First-principles data

With r2SCAN+D3(BJ)-ATM, we obtain for the (11-20) surface of Ti4AuAsN2 in P-6m2 (7.7 Å film) a work function of 3.70 eV.

With HSE, we obtain for a (110)-oriented surface of AlMo in Fd-3m, no. 227 (8.7 Å thick layer) a work function of 4.72 eV.

Calculations on a (100)-oriented surface of Ge<sub>3</sub>RuSr in I4mm, no. 107 (11.1 Å thick layer) with r²SCAN yield a work function of 3.81 eV.

Calculations on a (110)-oriented surface of Ag<sub>3</sub>BaY<sub>2</sub> in P4/mmm, no. 123 (10.5 Å thick layer) with r²SCAN yield a work function of 2.84 eV.

With vdW-DF3-opt1, we obtain for a (001)-oriented surface of Al<sub>4</sub>Ge<sub>2</sub>NiSc<sub>2</sub> in I4/mmm, no. 139 (9.3 Å thick layer) a work function of 3.47 eV.

Calculations on a (001)-oriented surface of SiTa in P2<sub>1</sub>3, no. 198 (5.0 Å thick layer) with r²SCAN yield a work function of 3.93 eV.

With r²SCAN, we obtain for a (11-20)-oriented surface of Hg<sub>2</sub>U in P6/mmm, no. 191 (7.6 Å thick layer) a work function of 4.00 eV.

With GGA-PBEsol, we obtain for a (110)-oriented surface of Au<sub>4</sub>Ta in I4/mmm, no. 139 (8.2 Å thick layer) a work function of 4.88 eV.

With r²SCAN, we obtain for a (110)-oriented film of FeNiTi<sub>4</sub> (roughly 8 Å in thickness, outermost Fe sites occupied by Cr) a work function of 4.36 eV.

Calculations on the (11-20) surface of BaMgCu2 in R-3m (9.0 Å film) with GGA-PBEsol yield a work function of 3.03 eV.

With GGA-PBEsol, we obtain for a (100)-oriented surface of Cu<sub>2</sub>FeRh in I-4m2, no. 119 (7.3 Å thick layer) a work function of 4.73 eV.

With HISS, we obtain for a (10-10)-oriented surface of Co<sub>5</sub>Pd in P-3m1, no. 164 (4.4 Å thick layer) (remark: doubtful: the cells may be in different spin or electronic states, so their differences needn't come from the stated change) a work function of 4.33 eV.